Computed values

formula & case & theory & remark & BE (positive if bound) vs. 2 separate interstitial F 3.8 Å into a-SiO2, EF set at the a-InGaZnO4 VBM [eV] \\
\hline
V_O with 2 added F near the a-SiO2/a-InGaZnO4 interface & 0.7 Å into the amorphous InGaZnO4 from interface 2 & HSE & one site in one model; a lower structure may be missing; its depth differs with its charge; not checked against measurements & 3.68 \\